{"compound": "trigonal GaB2P3", "space_group": "P3m1, #156", "method": "SevenNet-0 (machine-learned potential)", "polycrystalline shear modulus in the Voigt-Reuss-Hill approximation [GPa]": 46.86, "Young's modulus (Voigt–Reuss–Hill average) [GPa]": 124.3, "single-crystal elastic constant C11 [GPa]": 181.2, "single-crystal elastic constant C12 [GPa]": 86.24, "single-crystal elastic constant C13 [GPa]": 82.68, "single-crystal elastic constant C33 [GPa]": 210.5}
{"compound": "monoclinic ordered Rb0.5K0.5TlBrCl", "space_group": "P2/m, #10", "method": "PET-MAD-S 1.6 (machine-learned potential)", "polycrystalline shear modulus in the Voigt-Reuss-Hill approximation [GPa]": 7.27, "Young's modulus (Voigt–Reuss–Hill average) [GPa]": 19.09, "maximum zone-centre phonon frequency ω_max of the modelled cell [cm-1]": 132.0, "formation energy referenced to the P2/m phases of RbKTl2Cl4 and RbKTl2Br4 [meV atom⁻¹]": 10.67, "polycrystalline Poisson's ratio ν (Hill average)": 0.313, "longitudinal sound velocity vl (polycrystalline) [km s⁻¹]": 2.464}
{"compound": "galena (PbS)", "space_group": "Fm-3m, #225", "method": "PET-OMAD-S (machine-learned potential)", "polycrystalline shear modulus in the Voigt-Reuss-Hill approximation [GPa]": 25.23, "Young's modulus (Voigt–Reuss–Hill average) [GPa]": 65.36, "single-crystal elastic constant C11 [GPa]": 136.2, "single-crystal elastic constant C12 [GPa]": 11.69, "single-crystal elastic constant C44 [GPa]": 12.34, "maximum zone-centre phonon frequency ω_max of the modelled cell [cm-1]": 105.6, "lab value": "shear modulus 31.9 GPa (galena, 298 K, Voigt-Reuss-Hill average), Young's modulus 68.95 GPa (polycrystal, PECS sintered, resonant ultrasound spectroscopy), C11 127 GPa (galena, single crystal, 298 K), C12 29.8 GPa (cubic), C44 25 GPa (single crystal)"}
{"compound": "tetragonal LiIn2PS2", "space_group": "I-4m2, #119", "method": "PET-OMat-S (machine-learned potential)", "polycrystalline shear modulus in the Voigt-Reuss-Hill approximation [GPa]": 21.59, "Young's modulus (Voigt–Reuss–Hill average) [GPa]": 55.27, "single-crystal elastic constant C11 [GPa]": 86.83, "single-crystal elastic constant C12 [GPa]": 18.30, "single-crystal elastic constant C13 [GPa]": 30.86, "single-crystal elastic constant C33 [GPa]": 50.09}
{"compound": "triclinic ordered GaInTe0.5S1.5Se", "space_group": "P1, #1", "method": "MACE-MPA-0 (machine-learned potential)", "polycrystalline shear modulus in the Voigt-Reuss-Hill approximation [GPa]": 14.66, "Young's modulus (Voigt–Reuss–Hill average) [GPa]": 36.42, "polycrystalline Poisson's ratio ν (Hill average)": 0.242, "longitudinal sound velocity vl (polycrystalline) [km s⁻¹]": 3.143, "transverse acoustic velocity vT in polycrystalline form [km s⁻¹]": 1.833, "θD^el [K]": 198.0}
{"compound": "Mo2B3", "space_group": "Imm2", "method": "SevenNet-l3i5 (machine-learned potential)", "polycrystalline shear modulus in the Voigt-Reuss-Hill approximation [GPa]": 127.8, "Young's modulus (Voigt–Reuss–Hill average) [GPa]": 335.9, "polycrystalline Poisson's ratio ν (Hill average)": 0.315, "longitudinal sound velocity vl (polycrystalline) [km s⁻¹]": 7.922, "transverse acoustic velocity vT in polycrystalline form [km s⁻¹]": 4.120, "θD^el [K]": 639.3}
{"compound": "Li2CrOBr5", "space_group": "Cm", "method": "PET-OMat-S (machine-learned potential)", "polycrystalline shear modulus in the Voigt-Reuss-Hill approximation [GPa]": 5.42, "Young's modulus (Voigt–Reuss–Hill average) [GPa]": 13.85, "polycrystalline Poisson's ratio ν (Hill average)": 0.278, "longitudinal sound velocity vl (polycrystalline) [km s⁻¹]": 2.393, "transverse acoustic velocity vT in polycrystalline form [km s⁻¹]": 1.326, "θD^el [K]": 143.4}
{"compound": "trigonal Ca2DyS3", "space_group": "P-3m1, #164", "method": "PET-OMat-S (machine-learned potential)", "polycrystalline shear modulus in the Voigt-Reuss-Hill approximation [GPa]": 44.25, "Young's modulus (Voigt–Reuss–Hill average) [GPa]": 109.2, "single-crystal elastic constant C11 [GPa]": 124.0, "single-crystal elastic constant C12 [GPa]": 35.05, "single-crystal elastic constant C13 [GPa]": 45.50, "single-crystal elastic constant C33 [GPa]": 115.0}
{"compound": "cubic SrF2", "space_group": "Fm-3m, #225", "method": "PBEsol", "polycrystalline shear modulus in the Voigt-Reuss-Hill approximation [GPa]": 34.46, "Young's modulus (Voigt–Reuss–Hill average) [GPa]": 89.43, "single-crystal elastic constant C11 [GPa]": 125.5, "single-crystal elastic constant C12 [GPa]": 47.79, "single-crystal elastic constant C44 [GPa]": 31.79, "polycrystalline Poisson's ratio ν (Hill average)": 0.298, "lab value": "shear modulus 35 GPa (cubic, 293 K, polycrystal average from single-crystal data), Young's modulus 90 GPa (cubic, polycrystal, 293 K, isotropic average from single-crystal data), C11 128.2 GPa (fluorite, single crystal, 77 K, ultrasonic), C12 43.05 GPa (fluorite, single crystal, 300 K, ultrasonic), C44 31.3 GPa (CaF2 type, single crystal, 298 K), Poisson's ratio 0.29"}
{"compound": "rhombohedral NaYSSe", "space_group": "R3m, #160", "method": "PET-OMat-S (machine-learned potential)", "polycrystalline shear modulus in the Voigt-Reuss-Hill approximation [GPa]": 25.75, "Young's modulus (Voigt–Reuss–Hill average) [GPa]": 63.88, "single-crystal elastic constant C11 [GPa]": 92.51, "single-crystal elastic constant C12 [GPa]": 25.46, "single-crystal elastic constant C13 [GPa]": 20.65, "single-crystal elastic constant C33 [GPa]": 59.51}
{"compound": "rhombohedral Cd4Zn3S5Te2", "space_group": "R3m, #160", "method": "PET-OMat-S+D3(BJ) (machine-learned potential)", "polycrystalline shear modulus in the Voigt-Reuss-Hill approximation [GPa]": 16.60, "Young's modulus (Voigt–Reuss–Hill average) [GPa]": 45.18, "single-crystal elastic constant C11 [GPa]": 74.71, "single-crystal elastic constant C12 [GPa]": 38.91, "single-crystal elastic constant C13 [GPa]": 39.44, "single-crystal elastic constant C33 [GPa]": 108.7}
{"compound": "tetragonal ordered Cs2Te0.5Se0.5", "space_group": "P4/mmm, #123", "method": "PBEsol", "polycrystalline shear modulus in the Voigt-Reuss-Hill approximation [GPa]": 4.81, "Young's modulus (Voigt–Reuss–Hill average) [GPa]": 12.77, "single-crystal elastic constant C11 [GPa]": 18.44, "single-crystal elastic constant C12 [GPa]": 9.89, "single-crystal elastic constant C13 [GPa]": 8.53}
{"compound": "monoclinic ordered Cs0.25Rb0.25K0.5Cl", "space_group": "P2/m, #10", "method": "PET-OMat-S+D3(BJ) (machine-learned potential)", "polycrystalline shear modulus in the Voigt-Reuss-Hill approximation [GPa]": 8.18, "Young's modulus (Voigt–Reuss–Hill average) [GPa]": 21.08, "polycrystalline Poisson's ratio ν (Hill average)": 0.289, "longitudinal sound velocity vl (polycrystalline) [km s⁻¹]": 3.246, "transverse acoustic velocity vT in polycrystalline form [km s⁻¹]": 1.768, "θD^el [K]": 179.9}
{"compound": "cubic Ba2GaTaO6", "space_group": "Fm-3m, #225", "method": "PBEsol", "polycrystalline shear modulus in the Voigt-Reuss-Hill approximation [GPa]": 90.41, "Young's modulus (Voigt–Reuss–Hill average) [GPa]": 230.3, "single-crystal elastic constant C11 [GPa]": 257.1, "single-crystal elastic constant C12 [GPa]": 125.5, "single-crystal elastic constant C44 [GPa]": 111.8}
{"compound": "half-Heusler ScNiBi", "method": "PET-OMAD-S (machine-learned potential)", "polycrystalline shear modulus in the Voigt-Reuss-Hill approximation [GPa]": 57.58, "Young's modulus (Voigt–Reuss–Hill average) [GPa]": 143.2, "single-crystal elastic constant C11 [GPa]": 176.2, "single-crystal elastic constant C12 [GPa]": 51.38, "single-crystal elastic constant C44 [GPa]": 54.57, "polycrystalline Poisson's ratio ν (Hill average)": 0.243}
{"compound": "trigonal BaSnSb2O8", "space_group": "P-3m1, #164", "method": "SevenNet-0 (machine-learned potential)", "polycrystalline shear modulus in the Voigt-Reuss-Hill approximation [GPa]": 17.35, "Young's modulus (Voigt–Reuss–Hill average) [GPa]": 47.10, "single-crystal elastic constant C11 [GPa]": 115.5, "single-crystal elastic constant C12 [GPa]": 64.74, "single-crystal elastic constant C13 [GPa]": 23.97, "single-crystal elastic constant C33 [GPa]": 70.90}
{"compound": "Ag2SnSe2Te", "space_group": "Cmc21", "method": "PBEsol", "polycrystalline shear modulus in the Voigt-Reuss-Hill approximation [GPa]": 12.72, "Young's modulus (Voigt–Reuss–Hill average) [GPa]": 35.11, "polycrystalline Poisson's ratio ν (Hill average)": 0.380, "longitudinal sound velocity vl (polycrystalline) [km s⁻¹]": 3.315, "transverse acoustic velocity vT in polycrystalline form [km s⁻¹]": 1.458, "θD^el [K]": 160.1}
{"compound": "AlPSe4", "space_group": "I-4", "method": "MACE-MPA-0 (machine-learned potential)", "polycrystalline shear modulus in the Voigt-Reuss-Hill approximation [GPa]": 10.81, "Young's modulus (Voigt–Reuss–Hill average) [GPa]": 27.02, "single-crystal elastic constant C11 [GPa]": 33.22, "single-crystal elastic constant C12 [GPa]": 3.27, "single-crystal elastic constant C13 [GPa]": 15.73, "single-crystal elastic constant C33 [GPa]": 28.40}
{"compound": "orthorhombic GaAl2As3", "space_group": "Immm, #71", "method": "GFN1-xTB (tight binding)", "polycrystalline shear modulus in the Voigt-Reuss-Hill approximation [GPa]": 29.64, "Young's modulus (Voigt–Reuss–Hill average) [GPa]": 79.26, "polycrystalline Poisson's ratio ν (Hill average)": 0.337, "longitudinal sound velocity vl (polycrystalline) [km s⁻¹]": 4.676, "transverse acoustic velocity vT in polycrystalline form [km s⁻¹]": 2.319, "θD^el [K]": 298.5}
{"compound": "rhombohedral RbBaSrO6I", "space_group": "R3, #146", "method": "PBEsol", "polycrystalline shear modulus in the Voigt-Reuss-Hill approximation [GPa]": 22.14, "Young's modulus (Voigt–Reuss–Hill average) [GPa]": 57.37, "single-crystal elastic constant C11 [GPa]": 74.59, "single-crystal elastic constant C12 [GPa]": 19.21, "single-crystal elastic constant C13 [GPa]": 36.79}
{"compound": "monoclinic ScNbO4", "space_group": "C2/m, #12", "method": "PBEsol", "polycrystalline shear modulus in the Voigt-Reuss-Hill approximation [GPa]": 51.72, "Young's modulus (Voigt–Reuss–Hill average) [GPa]": 140.4, "polycrystalline Poisson's ratio ν (Hill average)": 0.357, "longitudinal sound velocity vl (polycrystalline) [km s⁻¹]": 7.524, "transverse acoustic velocity vT in polycrystalline form [km s⁻¹]": 3.544}
{"compound": "RbAu3Si", "space_group": "R3m", "method": "PET-OMat-S (machine-learned potential)", "polycrystalline shear modulus in the Voigt-Reuss-Hill approximation [GPa]": 12.56, "Young's modulus (Voigt–Reuss–Hill average) [GPa]": 35.16, "single-crystal elastic constant C11 [GPa]": 102.8, "single-crystal elastic constant C12 [GPa]": 62.62, "single-crystal elastic constant C13 [GPa]": 40.78, "single-crystal elastic constant C33 [GPa]": 62.77}
{"compound": "tetragonal ordered HgS0.5Se0.5", "space_group": "I-42d, #122", "method": "PBEsol", "polycrystalline shear modulus in the Voigt-Reuss-Hill approximation [GPa]": 15.02, "Young's modulus (Voigt–Reuss–Hill average) [GPa]": 41.35, "single-crystal elastic constant C11 [GPa]": 66.34, "single-crystal elastic constant C12 [GPa]": 50.37, "single-crystal elastic constant C13 [GPa]": 50.48, "single-crystal elastic constant C33 [GPa]": 66.10}
{"compound": "YZrZn2", "space_group": "Fm-3m", "method": "SevenNet-l3i5 (machine-learned potential)", "polycrystalline shear modulus in the Voigt-Reuss-Hill approximation [GPa]": 29.36, "Young's modulus (Voigt–Reuss–Hill average) [GPa]": 78.45, "single-crystal elastic constant C11 [GPa]": 98.44, "single-crystal elastic constant C12 [GPa]": 70.52, "single-crystal elastic constant C44 [GPa]": 48.03, "polycrystalline Poisson's ratio ν (Hill average)": 0.336}
{"compound": "tetragonal Cu2ZnCl4", "space_group": "P-42m, #111", "method": "GFN1-xTB (tight binding)", "polycrystalline shear modulus in the Voigt-Reuss-Hill approximation [GPa]": 8.26, "Young's modulus (Voigt–Reuss–Hill average) [GPa]": 22.31, "single-crystal elastic constant C11 [GPa]": 29.59, "single-crystal elastic constant C12 [GPa]": 19.13, "single-crystal elastic constant C13 [GPa]": 22.71, "single-crystal elastic constant C33 [GPa]": 38.33}
{"compound": "tetragonal NiCu2Al", "space_group": "P4/mmm, #123", "method": "PET-OMat-S (machine-learned potential)", "polycrystalline shear modulus in the Voigt-Reuss-Hill approximation [GPa]": 61.29, "Young's modulus (Voigt–Reuss–Hill average) [GPa]": 162.0, "single-crystal elastic constant C11 [GPa]": 191.6, "single-crystal elastic constant C12 [GPa]": 143.5, "single-crystal elastic constant C13 [GPa]": 121.9, "single-crystal elastic constant C33 [GPa]": 201.6}
{"compound": "L12 PtCo3", "method": "EAM (force field)", "polycrystalline shear modulus in the Voigt-Reuss-Hill approximation [GPa]": 54.65, "Young's modulus (Voigt–Reuss–Hill average) [GPa]": 149.8, "single-crystal elastic constant C11 [GPa]": 229.1, "single-crystal elastic constant C12 [GPa]": 175.4, "single-crystal elastic constant C44 [GPa]": 87.62, "polycrystalline Poisson's ratio ν (Hill average)": 0.371}
{"compound": "trigonal ordered Ta0.5Nb0.5S", "space_group": "P-31m, #162", "method": "PET-OMat-S (machine-learned potential)", "polycrystalline shear modulus in the Voigt-Reuss-Hill approximation [GPa]": 103.3, "Young's modulus (Voigt–Reuss–Hill average) [GPa]": 260.8, "maximum zone-centre phonon frequency ω_max of the modelled cell [cm-1]": 383.6, "formation energy referenced to the P63/mmc phases of NbS and TaS [meV atom⁻¹]": -0.731, "polycrystalline Poisson's ratio ν (Hill average)": 0.262, "longitudinal sound velocity vl (polycrystalline) [km s⁻¹]": 5.953}
{"compound": "tetragonal PdAuZn", "space_group": "I4mm, #107", "method": "PET-OMAD-S (machine-learned potential)", "polycrystalline shear modulus in the Voigt-Reuss-Hill approximation [GPa]": 37.39, "Young's modulus (Voigt–Reuss–Hill average) [GPa]": 104.0, "single-crystal elastic constant C11 [GPa]": 191.4, "single-crystal elastic constant C12 [GPa]": 134.3, "single-crystal elastic constant C13 [GPa]": 150.5, "single-crystal elastic constant C33 [GPa]": 169.8}
{"compound": "orthorhombic SrAg2InGe", "space_group": "Imm2, #44", "method": "PET-OMat-S (machine-learned potential)", "polycrystalline shear modulus in the Voigt-Reuss-Hill approximation [GPa]": 22.21, "Young's modulus (Voigt–Reuss–Hill average) [GPa]": 58.16, "polycrystalline Poisson's ratio ν (Hill average)": 0.309, "longitudinal sound velocity vl (polycrystalline) [km s⁻¹]": 3.445, "transverse acoustic velocity vT in polycrystalline form [km s⁻¹]": 1.810, "θD^el [K]": 208.8}
{"compound": "orthorhombic ordered In0.4Ga0.2Al0.4Sb", "space_group": "Imm2, #44", "method": "PET-MAD-S 1.6+D3(BJ) (machine-learned potential)", "polycrystalline shear modulus in the Voigt-Reuss-Hill approximation [GPa]": 23.51, "Young's modulus (Voigt–Reuss–Hill average) [GPa]": 60.69, "polycrystalline Poisson's ratio ν (Hill average)": 0.291, "HV (empirical estimate) [GPa]": 3.550, "longitudinal sound velocity vl (polycrystalline) [km s⁻¹]": 3.930, "transverse acoustic velocity vT in polycrystalline form [km s⁻¹]": 2.135}
{"compound": "rhombohedral Na4BaBi2", "space_group": "R-3m, #166", "method": "PET-MAD-S 1.6 (machine-learned potential)", "polycrystalline shear modulus in the Voigt-Reuss-Hill approximation [GPa]": 14.87, "Young's modulus (Voigt–Reuss–Hill average) [GPa]": 35.89, "single-crystal elastic constant C11 [GPa]": 48.25, "single-crystal elastic constant C12 [GPa]": 11.61, "single-crystal elastic constant C13 [GPa]": 7.92, "single-crystal elastic constant C33 [GPa]": 35.01}